Computed values

Formula	Space group	Functional	E(VB) − E(VB−1) [eV]
mercury cadmium bromide HgCdBr3	C2/m	r2SCAN+rVV10	0.09
C16H14Cu2I2N4S2	P21/c	r2SCAN+rVV10	0.00
C22H28Ag2N4O10S2	P-1	r2SCAN+rVV10	0.12
Rb3VO(CO3)(O2)2	Cm	r²SCAN	0.25
Sr2PdO3	Immm	r²SCAN	0.05
C8H34Al2N6O16P4	P-1	r2SCAN+rVV10	0.04
potassium lanthanum tin sulfide K3La3SnS8	R-3m	r2SCAN+rVV10	0.00
C10H20Cl2N2O2Si2	P21/c	r2SCAN+rVV10	0.00
AgAsO4Pb	P-1	r²SCAN	0.48
AsK3Se3	P213	r2SCAN+rVV10	0.00
O4RbSbTl2	Cm	r²SCAN	0.53
Ba2Se2SiTe2	P21/m	r2SCAN+rVV10	0.31
Na2BiSbS4	P2/m	r²SCAN	0.38
F2O3Rb8	C2/m	r2SCAN+rVV10	0.00
C6H5O2N	P-1	r2SCAN+rVV10	0.05
C16H13N3	P-1	r2SCAN+rVV10	0.00
calcium vanadium oxide Ca3V2O8	R-3m	r²SCAN	0.07
Cu2O2ScSe2Y	P4mm	r²SCAN	0.00
Cs2BaCu2Cl6	C2/m	r2SCAN+rVV10	0.00
AuBrSe	Pnma	r2SCAN+rVV10	0.30
Dy4S12Si3	P21/c	r²SCAN	0.00
cesium sodium zinc sulfide CsNaZnS2	C2/c	r2SCAN+rVV10	0.03
KRhTe2	R-3m	r2SCAN+rVV10	0.00
cesium zinc scandium telluride CsZnScTe3	Cmcm	r2SCAN+rVV10	0.08